FeCo5Ga4 [P4/mmm] was studied in DFT (r2SCAN) (remark: doubtful), where its magnetic moment equals 0.60 μB/atom. Within mBEEF, Ti3RhCo8 [P2/m] (remark: doubtful) is found to have a magnetic moment of 0.71 μB/atom. Within DFT (PBEsol), a (11-20)-oriented Cr4ZnC2P surface [P-6m2] (7.2-Å-thick slab) is found to have a magnetic moment of 0.32 μB/atom. a (010)-oriented Mn2ZrWO8 surface [Cmmm] (3.5-Å-thick slab) was studied in DFT (PBEsol) (remark: not the ground state), where its magnetic moment equals 0.67 μB/atom.